First-principles data

When barium strontium gold phosphide (BaSrAuP) in F-43m, no. 216 is calculated with r2SCAN+rVV10, the volume is 28.1 Å³/atom.

We ran PBEsol on CsRbP2F8 in C2, no. 5 (remark: doubtful) and found that its lattice constant b is 4.937 Å and its lattice constant c is 8.569 Å.

We ran AM05 on intermetallic V4FeCo5Al2 in I4/mmm, no. 139 and found that its density of states within about 0.4 eV of the Fermi level is 1.106 states/eV per atom, its spin polarisation near the Fermi level is 26.33 % and its largest spin moment on one atom is 1.217 μB.

We ran PBEsol on sodium lithium oxide (Na2LiO9) in Imm2, no. 44 and found that its formation energy is -0.64 eV/atom.

We ran HSE06 on KLaGe2O6 in Imm2, no. 44 and found that its volume is 10.9 Å³/atom.

We ran PBEsol on intermetallic Co2Fe3 in C2/m, no. 12 and found that its net magnetic moment is 2.22 μB/atom.

When Al2Se5 in I4/m (-0.5% biaxial strain in the (001) plane) is calculated with r2SCAN, the lattice constant a is 7.392 Å, the lattice constant c is 6.412 Å, the density is 4.255 g/cm³, the mean distance to the nearest neighbour is 2.453 Å, the shortest distance from Al to its first shell of neighbours is 2.416 Å and the longest distance from Al to its first shell of neighbours is 2.416 Å.

When BaSr3AsSbBr2 in Pm, no. 6 is calculated with PBEsol (remark: doubtful), the mean electronic relative permittivity is 6.527 and the long-wavelength refractive index (mean over directions) is 2.555.